First-principles data

| formula | case | theory | remark | result |
|---|---|---|---|---|
| 4H-SiC | O interstitial defect paired with an O interstitial defect, 4H polytype, charge +1, spin 1/2, about Cs symmetry, nucleus: C with 1 O at 1.39 Å and 2 Si at 1.81 Å, with the most spin | r2SCAN on HSE06 geometries | this charge is never the stable one; in a test radical the isotropic part was over 25% off the all-electron value | A_iso(¹³C) 165 MHz; dipolar ¹³C hyperfine coupling constant T (A∥ = a_iso + 2T) 77.0 MHz |
| diamond (C) | substitutional Cu atom, charge -1, spin 1, about C2v symmetry, nucleus: C with 3 C at 1.47 to 1.50 Å and 1 Cu at 1.77 Å, 1.77 Å from the atom with the most spin, mean of 2 alike | DD-PBE0 on HSE06 geometries | - | A_iso(¹³C) 6.32 MHz; dipolar ¹³C hyperfine coupling constant T (A∥ = a_iso + 2T) 8.01 MHz; Voronoi spin population of the atom 0.127 electrons |